First-principles data

Formula, Space group, Case, Method, Remark, Result
monoclinic Ba2LaTaO6, P21/c, -, GGA-PBEsol, -, theoretical VBM–CBM gap 3.6 eV
rhombohedral Sc2Ir3In2, R3m, -, HSE, -, density of states within about 0.2 eV of the Fermi energy 0.519 states/eV per atom
tetragonal Ti2TaMoRh2, P4mm, cell parameters taken from Ti2TaMoCu2, BLYP, -, density of states within about 0.2 eV of the Fermi energy 1.006 states/eV per atom
LuVO3, Pnma, -, r²SCAN, -, d_max from Lu to its first coordination shell 2.650 angstrom
orthorhombic LaZr2Si, Cmcm, -, r²SCAN, -, average volume per atom 25 Å³ per atom
monoclinic Li4Sr4As3P, Pm, -, PET-OMat-S (machine-learned potential), -, average volume per atom 23 Å³ per atom
elpasolite Cs2NaYBr6, -, -, DFT-LDA, doubtful, orientationally averaged effective hole mass (harmonic average) 1.155 m_0
ZrNbSnS6, Cm, -, r²SCAN+D3(BJ), -, mass per unit volume 4.184 g/cm3; ⟨dNN⟩ 2.503 angstrom; a-axis length 13.25 angstrom; length of lattice vector b 3.562 angstrom; cell parameter along the c axis 8.587 angstrom; conventional unit cell angle β 104.1 °
rhombohedral MgAlInGeO6, R3, cell parameters taken from MgAlInSnO6, PBE0, -, theoretical VBM–CBM gap 4.9 eV
rhombohedral CrMo2C2, R-3m, -, SevenNet-l3i5 (machine-learned potential), -, minimum optical phonon frequency ω_min at the Γ point (imaginary modes negative) 114.3 1/cm
monoclinic Mg3Sn4GeO8, Pm, P = 3 GPa, HSE, -, theoretical VBM–CBM gap 0.8 eV
trigonal Mo2TaSe2Te4, P3m1, cell parameters taken from Mo2VSe2Te4, HSE, -, density of states within about 0.2 eV of the Fermi energy 0.301 states/eV per atom